{"compound": "amorphous In-Ga-Zn-O (In:Ga:Zn = 1:4:1)", "system": "Ga atom (neighbours O at 1.84, 1.86 and 1.86 Å; nearest metal Ga at 2.90 Å; 1.81 Å from the defect) with the most spin in its sphere at an O vacancy (charge +1; the missing O was bonded to 1 In and 2 Ga; nearest metals Ga at 1.5 Å, Ga at 1.8 Å, In at 2.2 Å, Ga at 3.4 Å and In at 3.4 Å)", "method": "r²SCAN", "remark": "a learned potential made the glass; this form is never the stable one in HSE06", "s-projected atomic spin population (PAW sphere) [electrons]": 0.049, "p contribution to the atom's net spin in its projector augmented-wave (PAW) sphere [electrons]": 0.080, "d contribution to the atomic spin moment inside the PAW sphere [electrons]": 0.017}
{"compound": "isolated system of one neutral calcium atom and one neutral xenon atom", "system": "lowest electronic state found, the interaction energy over the bare nuclei's repulsion", "method": "scalar-relativistic r2SCAN", "remark": "not checked against measurements", "φ(r = 3.25 Å)": 5.82e-05, "φ(r = 3.5 Å)": 3.89e-05, "φ(r = 3.75 Å)": 2.57e-05, "φ(r = 4 Å)": 1.61e-05, "φ(r = 4.4 Å)": 5.87e-06}
{"compound": "Nb4O5", "space_group": "P42/nmc", "method": "rev-vdW-DF2", "remark": "open d shells are described poorly without a U", "minimum Nb-Nb distance [Å]": 2.723, "shortest Nb-O interatomic distance [Å]": 2.085, "minimum O-O distance [Å]": 2.507}
{"compound": "LaCl3(10-10) surface", "system": "reaction La(NH3)* + NH3(g) → La(NH3)2* at a top La atom (originally bonded to 8 Cl), 1.96 nm² cell", "method": "HSE06-D3(BJ)//r2SCAN+rVV10", "remark": "not checked against measurements; a state may be metastable", "ligand uptake energy (negative = exothermic) [eV]": -0.57}
{"compound": "O vacancy binding two H atoms in amorphous In-Ga-Zn-O (In:Ga:Zn = 1:2:1)", "system": "mean over sites", "method": "DD-PBE0 + transition-state theory with r2SCAN prefactors", "remark": "a learned potential made the glass; not checked against measurements", "log10 of the hop rate (s⁻¹) for the lowest-barrier H jump between metal atoms, charge state 0, 100 °C": 3.8, "log10 of the hop rate (s⁻¹) for the lowest-barrier H jump between metal atoms, charge state 0, 250 °C": 6.3, "log10 of the hop rate (s⁻¹) for the lowest-barrier H jump between metal atoms, charge state 0, 400 °C": 7.8}
{"compound": "SiO2/Si(110) interface", "system": "Si dangling bond (backed by three Si, a centre of the Pb family) with added H near the interface, 0.9 Å into the Si from interface 2", "method": "HSE", "remark": "one site in one model; shallow levels aren't counted; a lower structure may be missing", "stable defect charge state q from VBM to CBM of Si [e]": 0.00}
{"compound": "(101) surface of α-cristobalite SiO2 with a single-silanol density of 4.9 nm⁻²", "system": "O atom (in Cl2HfO; bonded to Hf; accepting an H bond from O) of the adsorbed product of the step O-HfCl3* + O → O-HfOCl2* + Cl (earlier: HfCl4 binds at O-H and loses Cl as HCl), coverage 0.61 per nm²", "method": "PBEsol ΔSCF on r2SCAN+rVV10 geometries", "remark": "its lab check passed, but had no case like this; the product may have lower forms; less sure, as electrons probably drifted into a level that the hole pulls down; about the mean of a spin-split line", "E_B(O 1s) (adsorbate-free surface E_vac = 0, calibrated to one experimental line) [eV]": 536.63, "binding energy offset of the oxygen 1s photoemission peak from the substrate's own peak [eV]": -1.31}
{"compound": "gaseous FeCp(CO)⁻", "system": "triplet, anion of: carbonyl(cyclopentadienyl)iron", "method": "ωB97X-D3(BJ)", "zero point energy (ZPE) [eV]": 2.454}
{"compound": "amorphous In-Ga-Zn oxide (In:Ga:Zn = 1:3:2)", "system": "Zn atom (bonded to 4 O at 1.92 to 2.02 Å), defect-free, quenched sample 1", "method": "HSE06 on r2SCAN geometries", "remark": "such values missed their lab check; a learned potential made the glass", "⁶⁷Zn quadrupolar coupling constant C_Q [MHz]": 15.6}
{"compound": "reaction of Ti(OH)3(OHf(OH)3) with HF in water to yield HfF(OH)3 and Ti(OH)4", "system": "undissociated molecules at 1 mol/L in pure water, no explicit solvent", "method": "ωB97M-V/C-PCM//B3LYP-D4", "remark": "checked against only a few measurements", "ΔG_rxn at 25 °C [kJ mol⁻¹]": -39.4}
{"compound": "gas-phase reaction BMe2(nPr) → BMe2 + nPr", "method": "ωB97M(2)//PBE0-D3(BJ)", "remark": "not checked against measurements", "bond dissociation enthalpy at 298 K [kJ mol⁻¹]": 425.4}
{"compound": "diamond cubic elemental silicon", "system": "Au_i center, net spin 1 μB at charge 0 and 0 μB at charge -1, in a metastable form at charge -1", "method": "HSE", "remark": "one charge is never the lowest (negative U); such barriers missed their lab check, and real ones can be far lower", "classical e⁻ capture barrier (CCD curve crossing, q_initial = 0) [eV]": 0.00, "ΔE_b for e⁻ capture (Marcus), initial charge state 0 [eV]": 0.00}
{"compound": "wurtzite AlN with Ca on 8.33% of the cation sites and Si on 8.33% of the cation sites", "system": "(0001) film at +1% biaxial strain, one quasi-random Al40Ca4Si4N48 cell", "method": "GGA-PBEsol", "remark": "the same calculation in HSE06 missed its lab check", "calculated E_gap (counting any defect levels) [eV]": 2.88}
{"compound": "amorphous HfO2 film surface with an areal OH density of 6.7/nm²", "system": "reaction O-H* + HfCl4 → O-HfCl3* + HCl at a full inhibitor layer of hexanethiol (bound by HexSH + OH* → C6H13S* + H2O; 4.2 per nm²), less one molecule per cell,, 1.19 nm² cell, gas at 10 Pa", "method": "transition-state theory on optB88-vdW//r2SCAN+rVV10", "remark": "not checked against measurements; a higher saddle may lie on the way; an unconfirmed saddle; one patch of a glass that a learned potential made; the separated products may be too high; with estimated vibrations", "log10 of the site-normalised net rate (s⁻¹) at 150 °C, parallel reactions not considered": 4.1, "log10 of the site-normalised net rate (s⁻¹) at 250 °C, parallel reactions not considered": 4.1, "log10 of the site-normalised net rate (s⁻¹) at 350 °C, parallel reactions not considered": 4.1}
{"compound": "antipolar o-Hf0.5Zr0.5O2 (010) film (Pbca, freestanding, 2 cation layers thick)", "system": "indexed on a 10.0 × 5.2 × 5.1 Å cell, Hf and Zr in alternate planes, bare", "method": "r2SCAN+rVV10", "remark": "not checked against measurements; the film left that phase as it relaxed, and what it became depends on the search", "slab energy in excess of the bulk crystal divided by the total area of both surfaces [J/m^2]": 1.612, "excess energy over the monoclinic bulk crystal (space group P21/c) [meV per cation]": 1298.0, "absolute difference in E_vac between the top and bottom surfaces [eV]": 0.04}
{"compound": "gas-phase dissociative electron attachment e⁻ + Ta(NEt)I3 → TaI3⁻ + NEt", "method": "B2GP-PLYP-D3(BJ)//ωB97X-D3(BJ)", "remark": "not checked against measurements; the double hybrid and the other functionals disagree", "thermochemical threshold at 0 K [eV]": 4.95}